Calculated properties

According to r²SCAN shifted to the HSE06 gap, monoclinic TlNb(PO<sub>4</sub>)<sub>2</sub> (C2/m, no. 12) has a zero-frequency electronic refractive index of 1.85, an ε<sub>inf</sub> of 3.41, a n at 589 nm of 1.90, a long-wavelength birefringence of 0.038, an optical anisotropy Δn (589 nm) of 0.045 and an Abbe number of 21.

According to r²SCAN+rVV10 shifted to the HSE06 gap, CsTlCdCl6 (P312) has a zero-frequency electronic refractive index of 1.73, an ε<sub>inf</sub> of 3.00, a n at 589 nm of 1.77, a long-wavelength birefringence of 0.008, an optical anisotropy Δn (589 nm) of 0.011 and an Abbe number of 24.

According to r²SCAN+rVV10 shifted to the HSE06 gap, triclinic C<sub>12</sub>H<sub>13</sub>N<sub>5</sub>O<sub>2</sub>S (P-1, no. 2) has a zero-frequency electronic refractive index of 1.80, an ε<sub>inf</sub> of 3.23, a n at 589 nm of 1.85, a long-wavelength birefringence of 0.457, an optical anisotropy Δn (589 nm) of 0.530 and an Abbe number of 18.

According to r²SCAN shifted to the HSE06 gap, Cs2SrPa2O7 (I4/mmm) has a zero-frequency electronic refractive index of 1.87, an ε<sub>inf</sub> of 3.51, a n at 589 nm of 1.91, a long-wavelength birefringence of 0.058, an optical anisotropy Δn (589 nm) of 0.060 and an Abbe number of 41.